Calculated properties

a KZnScTe3(010) slab (space group #63) was studied in the study of adsorption in HSE06+D4 (starting from r²SCAN+rVV10's structures), where its energy of adsorption of CO from the D4-corrected HSE06 hybrid functional equals -0.26 eV.

ScCu5 (space group F-43m) was studied in DFT (r2SCAN), where its formation energy per atom equals -0.17 eV atom⁻¹.

Within r²SCAN+rVV10, chalcopyrite CdGeP2 (space group I-42d) is found to have a lowest antisite pair formation energy of 1.62 eV.

Within r²SCAN+rVV10, NaCl-type tin selenide is found to have a shear modulus μ of 33 GPa and a modulus of elasticity of 83 GPa. In experiments on SnSe (α, Pnma), the shear modulus is 16 GPa and the Young's modulus is 39 GPa.

cubic SRO was studied in DFT (r2SCAN), where its formation energy per atom equals -2.02 eV atom⁻¹.

Within r²SCAN+rVV10, Cd12Zn3PdTe16 (space group #121) is found to have a shear modulus μ of 13 GPa and a modulus of elasticity of 36 GPa.

molybdenum nickel boride (Mo2NiB2) (space group #71) was studied in DFT (r2SCAN), where its net spin moment equals 0.00 μB/atom.

Within DFT (r2SCAN), an AgAl3As2Te2(10-1) slab (space group #5) is found to have a r²SCAN adsorption energy E_ads of molecularly adsorbed H2 of -0.07 eV.

Within r²SCAN+rVV10, Ca15Bi32MgO64 (space group #12) is found to have a formation energy per atom of -1.89 eV atom⁻¹.

scandium monochloride (ScCl) (space group #166) was studied in rev-vdW-DF2 (remark: the magnetic order is undecided), where its net spin moment equals 0.37 μB/atom.

Within DFT (r2SCAN), ZrNi4Ir (space group #216) is found to have a volume of 12.6 A^3/atom.

ZnMnO3 (space group #148) was studied in DFT (r2SCAN) (remark: the magnetic order is undecided), where its net spin moment equals 0.60 μB/atom.